DFT results

At the PET-OMat-S (machine-learned potential) level, PdAu6Ga (space group I4/mmm) shows an elastic stiffness c44 of 14.47 GPa, an isotropic Poisson ratio (VRH) of 0.448, a longitudinal acoustic velocity (polycrystalline average) of 3.031 km s⁻¹, a transverse acoustic velocity vT in polycrystalline form of 0.931 km s⁻¹ and a Debye characteristic temperature from elastic data of 122.0 K.
At the MACE-MPA-0 (machine-learned potential) level, AgCu2GaTe4 (space group I-42m) shows an elastic stiffness c44 of 16.44 GPa, an isotropic Poisson ratio (VRH) of 0.366, a longitudinal acoustic velocity (polycrystalline average) of 3.197 km s⁻¹, a transverse acoustic velocity vT in polycrystalline form of 1.469 km s⁻¹ and a Debye characteristic temperature from elastic data of 161.1 K.